First-principles data

gas-phase reaction Hf(CH3O)(MeCp)2(CH3) + cyclo[OSiH2OSiH2] → Hf(OSiH2OSiH2(cyclo[C(CH3)CHCHCHCH]))(CH3O)(MeCp)(CH3), second reactant: a molecular model of a siloxane ring of two Si; surface modeled: silica by ωB97X-D3(BJ) → partial charge on the product's hafnium atom (Hirshfeld scheme) 0.69 e, Hirshfeld partial charge on Si at the reaction center of the product 0.40 e